1. the transition state of the gas-phase protolysis Ta(N(CH3)2)5 + N2H4 → Ta(N(CH3)2)4(NH2NH) + HN(CH3)2, singlet path: ωB97X-D3(BJ) length of the breaking Ta–N bond 2.29 Å, Mayer bond order (MBO) of the Ta–N bond being broken 0.53, length of the breaking H–N bond 1.27 Å, Mayer bond order (MBO) of the H–N bond being broken 0.49, incipient Ta–N bond distance 2.27 Å, Ta–N Mayer bond order (forming bond) 0.68
2. product complex (PC) of the gas-phase protolysis reaction Ta(N(CH₃)₂)5 + HCOOH → Ta(N(CH₃)₂)4(HCOO) + HN(CH₃)₂, in the singlet electronic state: ωB97X-D3(BJ) Ta–N separation for the bond that undergoes scission in the reaction 2.44 Å, Mayer bond order of the Ta–N bond broken in the reaction 0.34, H–O separation for the bond that undergoes scission in the reaction 1.87 Å, Mayer bond order of the H–O bond broken in the reaction 0.11, r(Ta–O) for the bond made in the reaction 2.10 Å, bond order (Mayer) of the Ta–O bond formed on going from reactants to products 0.63
3. the product complex of the gas-phase ligand exchange Ta((CH3)3CN)(N(CH3)2)3 + Al(CH3)3 → Ta((CH3)3CN)(N(CH3)2)2(CH3) + Al(N(CH3)2)(CH3)2, singlet: ωB97X-D3(BJ) Ta–N separation for the bond that undergoes scission in the reaction 2.27 Å, Mayer bond order of the Ta–N bond broken in the reaction 0.51, Al–C separation for the bond that undergoes scission in the reaction 4.67 Å, Mayer bond order of the Al–C bond broken in the reaction 0.00, r(Ta–C) for the bond made in the reaction 2.22 Å, bond order (Mayer) of the Ta–C bond formed on going from reactants to products 1.08
4. product complex of the gas-phase protolysis Ta(N(CH3)2)5 + CH3CH(CH3)OH → Ta(CH3CH(CH3)O)(N(CH3)2)4 + HN(CH3)2, in the singlet electronic state: ωB97X-D3(BJ) Ta–N separation for the bond that undergoes scission in the reaction 2.46 Å, Mayer bond order of the Ta–N bond broken in the reaction 0.31, H–O separation for the bond that undergoes scission in the reaction 2.21 Å, Mayer bond order of the H–O bond broken in the reaction 0.00, r(Ta–O) for the bond made in the reaction 1.98 Å, bond order (Mayer) of the Ta–O bond formed on going from reactants to products 0.93